[DFT (r2SCAN)] Nb₁₂Pd₃In in Pmmm: hyperbolic window width = 0.00 eV, ⟨ε_2^inter⟩ (800–2500 nm) = 74
[DFT (r2SCAN)] TiIrZn₂ in Pmmn: hyperbolic window width = 0.04 eV, ⟨ε_2^inter⟩ (800–2500 nm) = 25
[DFT (r2SCAN)] Hf₂PdZn₃ in Fmmm: hyperbolic window width = 0.00 eV, ⟨ε_2^inter⟩ (800–2500 nm) = 26
[r²SCAN+rVV10] NaTeBr₄ in Cccm: hyperbolic window width = 1.81 eV, ⟨ε_2^inter⟩ (800–2500 nm) = 2.3
[DFT (r2SCAN)] Cu₅Au₂Ga₂ in P1̄: hyperbolic window width = 0.00 eV, ⟨ε_2^inter⟩ (800–2500 nm) = 58
[DFT (r2SCAN)] Ca₂MgIn₂ in C2/m: hyperbolic window width = 0.00 eV, ⟨ε_2^inter⟩ (800–2500 nm) = 28
[DFT (r2SCAN)] ScMgPd₁₄ in P4/mmm: hyperbolic window width = 0.00 eV, ⟨ε_2^inter⟩ (800–2500 nm) = 49
[DFT (r2SCAN)] Sc2Mg3Ni2 in Cmmm: hyperbolic window width = 0.00 eV, ⟨ε_2^inter⟩ (800–2500 nm) = 42
[DFT (r2SCAN)] Y₂MgAu₄Zn₃ in P4̄m2: hyperbolic window width = 0.00 eV, ⟨ε_2^inter⟩ (800–2500 nm) = 40
[DFT (r2SCAN)] Ca₂LaZn₂In₂ in R3̄m: hyperbolic window width = 0.00 eV, ⟨ε_2^inter⟩ (800–2500 nm) = 29
[DFT (r2SCAN)] VRh₂Cu in P4/mmm: hyperbolic window width = 0.00 eV, ⟨ε_2^inter⟩ (800–2500 nm) = 56
[DFT (r2SCAN)] Sr₂PdGa₃Ge₄ in P4̄m2: hyperbolic window width = 0.10 eV, ⟨ε_2^inter⟩ (800–2500 nm) = 37